First-principles data

- SrAg₆Sn₂ (space group P4/mmm), substitutional Pb impurity at the Ag site (PbAg) (14-fold site), 1 in 24: GAM (remark: doubtful: it includes the strain energy of another functional's geometry) substitution energy 0.33 eV
- Y₄AsSe₃ (space group Pm3̄m), substitutional Lu impurity at the Y site (LuY) (next to 2 As and 4 Se), 1 in 16: rev-vdW-DF2 (remark: doubtful: it includes the strain energy of another functional's geometry) substitution energy 0.45 eV
- B2 RuAl (space group Pm-3m), Re substituting for Al, 1 in 16: optB88-vdW (remark: doubtful: it includes the strain energy of another functional's geometry) substitution energy 0.96 eV
- Mg2GaPN4 (space group Pmn21), S substituting for N (site 3 of 3), 1 in 16: HSE06 (remark: doubtful: it includes the strain energy of another functional's geometry) substitution energy 2.72 eV
- Zn₂GaNO₂ (space group Cmc2₁), substitutional Ge impurity at the Ga site (GeGa), 1 in 6: MACE-MPA-0+D3(BJ) (machine-learned potential) substitution energy 1.18 eV
- Ag4In5 (space group C2/m), Zn substituting for In (10-fold site), 1 in 15: PET-OMAD-S (machine-learned potential) substitution energy 0.10 eV
- RuSn2 (space group I4/mcm), Ti substituting for Sn, 1 in 16: PET-OMat-S (machine-learned potential) substitution energy -0.36 eV
- KLiSO4 (space group P63), Cl substituting for O (2-fold site), 1 in 24: vdW-DF-cx (remark: doubtful: it includes the strain energy of another functional's geometry) substitution energy 2.90 eV
- Ba₂CuZnO₄ (space group P4/mmm), substitutional Sb impurity at the Cu site (SbCu), 1 in 4: HSE06 substitution energy 0.34 eV
- monoclinic Ga2S3 (space group Cc), Te substituting for Ga (site 1 of 2), 1 in 24: HSE06 substitution energy 3.77 eV
- Pd6Sn2P (space group P31m), Al substituting for Sn, 1 in 12: optPBE-vdW (remark: doubtful: it includes the strain energy of another functional's geometry) substitution energy -1.08 eV
- B1 TaC, substitutional Al impurity at the Ta site (AlTa), 1 in 16: PBEsol (remark: doubtful) substitution energy 1.94 eV
- Mg₇In₂Ga₂ (space group C2/m), substitutional Pb impurity at the In site (PbIn), 1 in 6: PBEsol substitution energy 0.10 eV
- stibnite (Sb₂S₃), substitutional As impurity at the Sb site (AsSb) (3-fold site), 1 in 16: HSE06+D3(BJ) substitution energy 0.51 eV
- α′-Ag₃In (space group Pm3̄m), substitutional Pt impurity at the In site (PtIn), 1 in 8: MACE-MPA-0 (machine-learned potential) substitution energy 0.19 eV
- stannite Cu₂HgSiTe₄, substitutional Zn impurity at the Hg site (ZnHg), 1 in 5: HSE06 substitution energy -0.56 eV
- In₄GaAl₂As₇ (space group Cm), substitutional Ge impurity at the As site (GeAs) (site 3 of 7), 1 in 21: HSE06 (remark: doubtful: it includes the strain energy of another functional's geometry) substitution energy 1.97 eV
- YSc₂In₃N₆ (space group P4/mmm), substitutional La impurity at the Y site (LaY), 1 in 4: r2SCAN substitution energy 2.30 eV
- CaCu₃ (space group R3̄m), substitutional Hf impurity at the Ca site (HfCa), 1 in 8: PET-OMAD-S (machine-learned potential) substitution energy 1.07 eV
- FeRhPdZn (space group F4̄3m), substitutional Al impurity at the Fe site (AlFe), 1 in 8: PBEsol substitution energy -2.19 eV
- V₂Mn₃Al (space group P4/mmm), substitutional Re impurity at the Mn site (Re_{Mn}) (next to 6 Mn and 8 V), 1 in 12: r2SCAN (remark: doubtful: it includes the strain energy of another functional's geometry) substitution energy -0.36 eV
- Mg₂CuAl (space group P4mm), substitutional Ca impurity at the Mg site (CaMg) (next to 1 Al, 4 Cu and 8 Mg), 1 in 16: PBEsol substitution energy 0.08 eV
- In₂NP (space group P3m1), substitutional Te impurity at the P site (TeP) (site 1 of 2), 1 in 8: r2SCAN substitution energy 0.52 eV
- MgCr5Se8 (space group I-4m2), V substituting for Cr (4-fold site), 1 in 10: PBEsol substitution energy -0.30 eV
- V₂Te (space group P4/nmm), substitutional N impurity at the Te site (N_{Te}), 1 in 8: rVV10 substitution energy -1.45 eV
- ordered Mg₀.₄Cd₀.₆S (space group R3m), substitutional Li impurity at the Mg site (LiMg) (site 1 of 2), 1 in 8: HSE06 substitution energy 2.62 eV
- tetragonal WO3 (space group P4/ncc), Al substituting for W, 1 in 8: HSE06 (remark: doubtful: it includes the strain energy of another functional's geometry) substitution energy 5.21 eV
- Zr4SnSe5Te5 (space group P3m1), Sb substituting for Te (site 5 of 5), 1 in 15: r2SCAN+D3(BJ) substitution energy 1.72 eV
- rock-salt ScSe (space group Fm3̄m), substitutional Cl impurity at the Se site (ClSe), 1 in 16: BEEF-vdW substitution energy 0.76 eV
- Sb4S3SeTe2 (space group Cm), Bi substituting for Sb (next to 6 Te), 1 in 12: r2SCAN+D3(BJ) substitution energy -0.27 eV
- ZrV₂Ga₄ (space group I4/mmm), substitutional Ta impurity at the Zr site (Ta_{Zr}), 1 in 4: MACE-MPA-0 (machine-learned potential) substitution energy 1.55 eV
- ScHfPd6 (space group P4/mmm), Cd substituting for Pd (next to 4 Hf and 8 Pd), 1 in 24: PBEsol (remark: doubtful) substitution energy 0.70 eV